Calculated properties

* La4SnTe3 (#139): r²SCAN+rVV10 second-order elastic constant C11 148 GPa, second-order elastic constant C12 12.9 GPa, second-order elastic constant C13 13.0 GPa, second-order elastic constant C33 145 GPa, second-order elastic constant C44 16.5 GPa, second-order elastic constant C66 17.6 GPa
* CaRh2Al3 (#63): DFT-r2SCAN second-order elastic constant C44 64.1 GPa, second-order elastic constant C55 30.1 GPa, second-order elastic constant C66 30.7 GPa
* Sc12Ir3Br16 (#2): r²SCAN+rVV10 second-order elastic constant C24 -1.3 GPa, second-order elastic constant C25 0.1 GPa, second-order elastic constant C26 -0.7 GPa, second-order elastic constant C34 0.9 GPa, second-order elastic constant C35 0.9 GPa, second-order elastic constant C36 0.3 GPa
* C3H5CuN4S (#14): r²SCAN+rVV10 second-order elastic constant C11 32.4 GPa, second-order elastic constant C12 8.1 GPa, second-order elastic constant C13 16.5 GPa, second-order elastic constant C22 46.9 GPa, second-order elastic constant C23 14.1 GPa, second-order elastic constant C33 44.4 GPa
* C13H6O4S5 (#8): r²SCAN+rVV10 second-order elastic constant C11 17.1 GPa, second-order elastic constant C12 7.2 GPa, second-order elastic constant C13 6.0 GPa, second-order elastic constant C22 32.5 GPa, second-order elastic constant C23 9.8 GPa, second-order elastic constant C33 25.3 GPa
* ordered CaZr0.5Ti0.5GeO5 (#2): DFT-r2SCAN second-order elastic constant C11 209 GPa, second-order elastic constant C12 83.4 GPa, second-order elastic constant C13 85.8 GPa, second-order elastic constant C22 223 GPa, second-order elastic constant C23 77.0 GPa, second-order elastic constant C33 196 GPa
* Rh3Zn2 (#123): DFT-r2SCAN second-order elastic constant C11 283 GPa, second-order elastic constant C12 163 GPa, second-order elastic constant C13 186 GPa, second-order elastic constant C33 253 GPa, second-order elastic constant C44 137 GPa, second-order elastic constant C66 113 GPa
* LaGa2Al3 (#12): DFT-r2SCAN second-order elastic constant C11 105 GPa, second-order elastic constant C12 68.6 GPa, second-order elastic constant C13 38.9 GPa, second-order elastic constant C22 108 GPa, second-order elastic constant C23 47.7 GPa, second-order elastic constant C33 151 GPa
* V4ZnGeC2 (P-6m2): DFT-r2SCAN second-order elastic constant C11 328 GPa, second-order elastic constant C12 96.6 GPa, second-order elastic constant C13 121 GPa, second-order elastic constant C33 294 GPa, second-order elastic constant C44 124 GPa
* C10H11NO8Zn (#4): r²SCAN+rVV10 second-order elastic constant C46 2.6 GPa
* Ti3GeC (Cmcm): DFT-r2SCAN second-order elastic constant C44 115 GPa, second-order elastic constant C55 131 GPa, second-order elastic constant C66 145 GPa
* Ba3ZnTiWO9 (#186): DFT-r2SCAN second-order elastic constant C11 200 GPa, second-order elastic constant C12 96.1 GPa, second-order elastic constant C13 68.0 GPa, second-order elastic constant C33 242 GPa, second-order elastic constant C44 39.5 GPa
* WCoRuIr (#47): DFT-r2SCAN second-order elastic constant C44 245 GPa, second-order elastic constant C55 230 GPa, second-order elastic constant C66 225 GPa
* Zr2In (P63/mmc): DFT-r2SCAN second-order elastic constant C11 177 GPa, second-order elastic constant C12 95.9 GPa, second-order elastic constant C13 48.6 GPa, second-order elastic constant C33 200 GPa, second-order elastic constant C44 49.7 GPa
* Ag2Cu2TeO6 (#12): DFT-r2SCAN second-order elastic constant C44 6.4 GPa, second-order elastic constant C55 13.6 GPa, second-order elastic constant C66 42.9 GPa, second-order elastic constant C15 -3.0 GPa, second-order elastic constant C25 5.6 GPa, second-order elastic constant C35 39.3 GPa
* Sc3IrO (#63): DFT-r2SCAN second-order elastic constant C11 164 GPa, second-order elastic constant C12 110 GPa, second-order elastic constant C13 91.3 GPa, second-order elastic constant C22 204 GPa, second-order elastic constant C23 111 GPa, second-order elastic constant C33 211 GPa
* Ag3GeSe2S2 (#5): DFT-r2SCAN second-order elastic constant C11 78.8 GPa, second-order elastic constant C12 53.1 GPa, second-order elastic constant C13 44.8 GPa, second-order elastic constant C22 63.6 GPa, second-order elastic constant C23 51.8 GPa, second-order elastic constant C33 69.2 GPa
* HoRhSi (#62): DFT-r2SCAN second-order elastic constant C44 92.7 GPa, second-order elastic constant C55 68.1 GPa, second-order elastic constant C66 84.5 GPa
* YCu2Al (#194): DFT-r2SCAN second-order elastic constant C11 185 GPa, second-order elastic constant C12 70.1 GPa, second-order elastic constant C13 67.1 GPa, second-order elastic constant C33 88.3 GPa, second-order elastic constant C44 42.0 GPa
* BaCaNiZn (#160): r²SCAN+rVV10 second-order elastic constant C11 51.6 GPa, second-order elastic constant C12 28.3 GPa, second-order elastic constant C13 12.8 GPa, second-order elastic constant C33 31.9 GPa, second-order elastic constant C44 5.8 GPa, second-order elastic constant C14 2.5 GPa
* Dy8Rh5C12 (C2/m): DFT-r2SCAN second-order elastic constant C46 8.9 GPa
* BaPt2Cu3 (P6/mmm): DFT-r2SCAN second-order elastic constant C11 141 GPa, second-order elastic constant C12 78.4 GPa, second-order elastic constant C13 93.6 GPa, second-order elastic constant C33 219 GPa, second-order elastic constant C44 55.1 GPa
* Cs2Li2PaTe4 (#12): r²SCAN+rVV10 second-order elastic constant C11 46.5 GPa, second-order elastic constant C12 12.5 GPa, second-order elastic constant C13 17.2 GPa, second-order elastic constant C22 46.8 GPa, second-order elastic constant C23 17.0 GPa, second-order elastic constant C33 37.2 GPa
* HfTe3 (#63): r²SCAN+rVV10 (remark: elastically unstable) second-order elastic constant C44 15.8 GPa, second-order elastic constant C55 13.4 GPa, second-order elastic constant C66 -7.0 GPa
* Mg2MnN2 (#12): DFT-r2SCAN second-order elastic constant C11 191 GPa, second-order elastic constant C12 72.2 GPa, second-order elastic constant C13 33.8 GPa, second-order elastic constant C22 219 GPa, second-order elastic constant C23 94.1 GPa, second-order elastic constant C33 228 GPa
* Sr2LaInSe5 (Cmc21): r²SCAN+rVV10 second-order elastic constant C11 93.0 GPa, second-order elastic constant C12 26.0 GPa, second-order elastic constant C13 33.1 GPa, second-order elastic constant C22 43.9 GPa, second-order elastic constant C23 32.6 GPa, second-order elastic constant C33 63.1 GPa
* RbCuPS4 (#140): r²SCAN+rVV10 second-order elastic constant C11 26.6 GPa, second-order elastic constant C12 5.0 GPa, second-order elastic constant C13 6.4 GPa, second-order elastic constant C33 102 GPa, second-order elastic constant C44 2.9 GPa, second-order elastic constant C66 3.9 GPa
* ordered Ta0.75Nb0.25 (#63): DFT-r2SCAN second-order elastic constant C44 55.8 GPa, second-order elastic constant C55 57.7 GPa, second-order elastic constant C66 61.2 GPa
* C24H16Br4Cu2FeN8 (#2): r²SCAN+rVV10 second-order elastic constant C44 14.1 GPa, second-order elastic constant C55 5.1 GPa, second-order elastic constant C66 5.9 GPa, second-order elastic constant C14 7.9 GPa, second-order elastic constant C15 -1.0 GPa, second-order elastic constant C16 -1.2 GPa
* ordered RbSbSe1.5S0.5 (#1): r²SCAN+rVV10 second-order elastic constant C24 -1.6 GPa, second-order elastic constant C25 0.4 GPa, second-order elastic constant C26 1.3 GPa, second-order elastic constant C34 -6.7 GPa, second-order elastic constant C35 -1.0 GPa, second-order elastic constant C36 2.6 GPa
* CuCd(SeO3)2 (#14): DFT-r2SCAN second-order elastic constant C44 16.4 GPa, second-order elastic constant C55 22.8 GPa, second-order elastic constant C66 14.2 GPa, second-order elastic constant C15 1.3 GPa, second-order elastic constant C25 6.5 GPa, second-order elastic constant C35 -1.1 GPa
* La2RhPdP2O2 (#115): DFT-r2SCAN second-order elastic constant C11 195 GPa, second-order elastic constant C12 62.5 GPa, second-order elastic constant C13 72.5 GPa, second-order elastic constant C33 121 GPa, second-order elastic constant C44 36.6 GPa, second-order elastic constant C66 48.0 GPa